First-principles data

gas-phase dissociative ionization e⁻ + TiCl2(NMe2)2 → TiCl2(NMe2) + NMe2⁺ (rearranged) + 2 e⁻ by ωB97M-V//ωB97X-D3(BJ) (remark: not checked against measurements) => thermodynamic threshold energy at 0 K 8.73 eV
gas-phase dissociative ionization e⁻ + Zr(NMe2)2(OH) → Zr(NMe2)(OH) + NMe2⁺ (rearranged) + 2 e⁻ by PBE0-D3(BJ)//ωB97X-D3(BJ) (remark: not checked against measurements; a ground state's spin is unsure) => thermodynamic threshold energy at 0 K 9.80 eV
gas-phase dissociative ionization e⁻ + MnCp(CO)2(OH2) → Mn(CO)2(OH2)⁺ + Cp + 2 e⁻ by r2SCAN-D4//ωB97X-D3(BJ) (remark: not checked against measurements) => thermodynamic threshold energy at 0 K 10.12 eV
gas-phase dissociative ionization e⁻ + Hf(MeCp)(NMe2)3 → Hf(MeCp)(NMe2)2 + NMe2⁺ (rearranged) + 2 e⁻ by B2GP-PLYP-D3(BJ)//ωB97X-D3(BJ) (remark: not checked against measurements) => thermodynamic threshold energy at 0 K 9.73 eV
dissociative attachment of a free electron to FeF2(CO)2 (gas phase, products FeF(CO)2⁻ and F) by CCSD(T)//ωB97X-D3(BJ) (remark: not checked against measurements; a large triples correction) => thermodynamic threshold energy at 0 K 2.77 eV
gas-phase ion-pair formation e⁻ + YEt2(OH) → YEt2⁺ + OH⁻ + e⁻ by PBE0-D3(BJ)//ωB97X-D3(BJ) (remark: not checked against measurements) => thermodynamic threshold energy at 0 K 8.89 eV
gas-phase dissociative electron attachment e⁻ + Co(CO)(NO)(NMe3) → Co(CO)(NMe3) + NO⁻ by PBE0-D3(BJ)//ωB97X-D3(BJ) (remark: not checked against measurements) => thermodynamic threshold energy at 0 K 1.67 eV
gas-phase dissociative electron attachment e⁻ + CoCp(CO)(thf) → Co(CO)(thf)⁻ (as loosely held pieces) + Cp, thf: tetrahydrofuran by B2GP-PLYP-D3(BJ)//ωB97X-D3(BJ) (remark: not checked against measurements; a ground state's spin is unsure; spin-contaminated) => thermodynamic threshold energy at 0 K 2.66 eV
gas-phase dissociative ionization e⁻ + Zr(OMe)4(NHMe2) → Zr(OMe)3(NHMe2)⁺ + OCH3 + 2 e⁻ by PBE0-D3(BJ)//ωB97X-D3(BJ) (remark: not checked against measurements) => thermodynamic threshold energy at 0 K 8.75 eV
gas-phase ion-pair formation e⁻ + Mo(NMe2)3 → Mo(NMe2)2⁻ + NMe2⁺ (rearranged) + e⁻ by PBE0-D3(BJ)//ωB97X-D3(BJ) (remark: not checked against measurements) => thermodynamic threshold energy at 0 K 8.65 eV
gas-phase dissociative electron attachment e⁻ + Ge(OEt)2 → Ge(OEt) + OEt⁻ by CCSD(T)//ωB97X-D3(BJ) (remark: not checked against measurements) => thermodynamic threshold energy at 0 K 2.39 eV
the gas-phase dissociative electron attachment e⁻ + LaH(NMe2)2 → LaH(NMe2) + NMe2⁻ by B2GP-PLYP-D3(BJ)//ωB97X-D3(BJ) (remark: not checked against measurements) => thermodynamic threshold energy at 0 K 3.14 eV
gas-phase ion-pair formation e⁻ + ZnCl2(OMe2) → ZnCl2⁻ + Me2O⁺ + e⁻ by CCSD(T)//ωB97X-D3(BJ) (remark: not checked against measurements) => thermodynamic threshold energy at 0 K 9.72 eV
gas-phase dissociative ionization e⁻ + MoO2(NEtMe) → MoO2⁺ + NEtMe + 2 e⁻ by CCSD(T)//ωB97X-D3(BJ) (remark: not checked against measurements; some of this molecule's thresholds have a large triples correction) => thermodynamic threshold energy at 0 K 12.52 eV
the gas-phase dissociative ionization e⁻ + Co(CO)(NO)(CNMe) → Co(NO)(CNMe)⁺ + CO + 2 e⁻, CNMe: methyl isocyanide by CCSD(T)//ωB97X-D3(BJ) (remark: not checked against measurements; some of this molecule's thresholds have a large triples correction; a ground state's spin is unsure) => thermodynamic threshold energy at 0 K 7.80 eV
dissociative electron attachment to gas-phase Fe(CO)(NO)2 forming NO⁻ and Fe(CO)(NO) by CCSD(T)//ωB97X-D3(BJ) (remark: not checked against measurements) => thermodynamic threshold energy at 0 K 1.98 eV
the gas-phase dissociative electron attachment e⁻ + Hf(OMe)4(NMe3) → Hf(OMe)3(NMe3) + OCH3⁻ by PBE0-D3(BJ)//ωB97X-D3(BJ) (remark: not checked against measurements) => thermodynamic threshold energy at 0 K 3.54 eV
gas-phase dissociative ionization e⁻ + Hf(NMe2)3(O2CH) → Hf(NMe2)2(O2CH) + NMe2⁺ (rearranged) + 2 e⁻ by PBE0-D3(BJ)//ωB97X-D3(BJ) (remark: not checked against measurements) => thermodynamic threshold energy at 0 K 9.94 eV
gas-phase ion-pair formation e⁻ + MoO2(NMe2) → MoO2⁻ + NMe2⁺ (rearranged) + e⁻ by r2SCAN-D4//ωB97X-D3(BJ) (remark: not checked against measurements) => thermodynamic threshold energy at 0 K 7.80 eV
gas-phase dissociative ionization e⁻ + Ti(GeH3)(NMe2)3 → Ti(NMe2)3⁺ + GeH3 + 2 e⁻ by B2GP-PLYP-D3(BJ)//ωB97X-D3(BJ) (remark: not checked against measurements) => thermodynamic threshold energy at 0 K 8.14 eV
the gas-phase dissociative electron attachment e⁻ + Mo(acac)3 → Mo(acac)2 + acac⁻, acac: acetylacetonato by ωB97M-V//ωB97X-D3(BJ) (remark: not checked against measurements) => thermodynamic threshold energy at 0 K 1.37 eV
gas-phase ion-pair formation e⁻ + SbH(NEtMe)2 → SbH(NEtMe)⁻ + NEtMe⁺ (rearranged) + e⁻ by B2GP-PLYP-D3(BJ)//ωB97X-D3(BJ) (remark: not checked against measurements) => thermodynamic threshold energy at 0 K 6.25 eV
gas-phase dissociative electron attachment e⁻ + Pt(OH)(dmap) → Pt(dmap)⁻ (rearranged) + OH, dmap: 1-dimethylamino-2-propoxo by r2SCAN-D4//ωB97X-D3(BJ) (remark: not checked against measurements) => thermodynamic threshold energy at 0 K 2.84 eV
gas-phase dissociative ionization e⁻ + BMe2(hfac) → BMe(hfac)⁺ + CH3 + 2 e⁻, hfac: hexafluoroacetylacetonato by ωB97M-V//ωB97X-D3(BJ) (remark: not checked against measurements) => thermodynamic threshold energy at 0 K 9.25 eV
gas-phase ion-pair formation e⁻ + Y(NH2)(NEtMe)2 → Y(NH2)(NEtMe)⁻ + NEtMe⁺ (rearranged) + e⁻ by r2SCAN-D4//ωB97X-D3(BJ) (remark: not checked against measurements) => thermodynamic threshold energy at 0 K 8.12 eV
the gas-phase dissociative ionization e⁻ + GeH3(SMe) → GeH3 + SMe⁺ (rearranged) + 2 e⁻ by r2SCAN-D4//ωB97X-D3(BJ) (remark: not checked against measurements) => thermodynamic threshold energy at 0 K 11.00 eV
gas-phase dissociative electron attachment e⁻ + Hf(NMe2)3(OSiH3) → Hf(NMe2)2(OSiH3) + NMe2⁻ by ωB97M-V//ωB97X-D3(BJ) (remark: not checked against measurements) => thermodynamic threshold energy at 0 K 3.68 eV
the gas-phase dissociative electron attachment e⁻ + LaCl2(NEt2) → LaCl2 + NEt2⁻ by B2GP-PLYP-D3(BJ)//ωB97X-D3(BJ) (remark: not checked against measurements) => thermodynamic threshold energy at 0 K 3.10 eV
the gas-phase ion-pair formation e⁻ + BMe2(OtBu) → BMe2⁺ + OtBu⁻ + e⁻ by CCSD(T)//ωB97X-D3(BJ) (remark: not checked against measurements) => thermodynamic threshold energy at 0 K 10.04 eV
gas-phase ion-pair formation e⁻ + SbH2(OtBu) → SbH(OtBu)⁺ + H⁻ + e⁻ by ωB97M-V//ωB97X-D3(BJ) (remark: not checked against measurements) => thermodynamic threshold energy at 0 K 9.35 eV
gas-phase dissociative ionization e⁻ + TaO(OH)(OtBu)2 → TaO(OtBu)2 + OH⁺ + 2 e⁻ by r2SCAN-D4//ωB97X-D3(BJ) (remark: not checked against measurements) => thermodynamic threshold energy at 0 K 18.42 eV
gas-phase dissociative ionization e⁻ + GaH(NMe2) → GaH + NMe2⁺ (rearranged) + 2 e⁻ by r2SCAN-D4//ωB97X-D3(BJ) (remark: not checked against measurements) => thermodynamic threshold energy at 0 K 7.69 eV